{"compound": "alpha-caesium perrhenate", "measured": "CsReO4 (Pnma): formation enthalpy -1076 kJ/mol (298 K)", "method": "DFT (r2SCAN)", "ΔE_f [eV per atom]": -2.05}
{"compound": "cubic lanthanum aluminum oxide", "space_group": "Pm-3m", "measured": "LaAlO3 (perovskite, R-3c): formation enthalpy -1801.6 kJ/mol (298 K)", "method": "DFT (PBE)", "ΔE_f [eV per atom]": -3.26}
{"compound": "Be18Al2C9N2", "space_group": "R3m", "method": "DFT (r2SCAN)", "ΔE_f [eV per atom]": -0.44}
{"compound": "Co3Rh4In", "space_group": "Im-3m", "method": "DFT (r2SCAN)", "ΔE_f [eV per atom]": -0.06}
{"compound": "YBi2O3Cl3", "space_group": "P21/m", "method": "r2SCAN+rVV10", "ΔE_f [eV per atom]": -2.19}
{"compound": "Hf2Co3Si4", "space_group": "Cmce", "method": "DFT (r2SCAN)", "ΔE_f [eV per atom]": -0.69}
{"compound": "Cs2CoO3", "space_group": "Cmcm", "method": "r2SCAN+U+rVV10", "ΔE_f [eV per atom]": -1.38}
{"compound": "YMnO4", "space_group": "I41/amd", "method": "DFT (PBE)", "ΔE_f [eV per atom]": -2.43}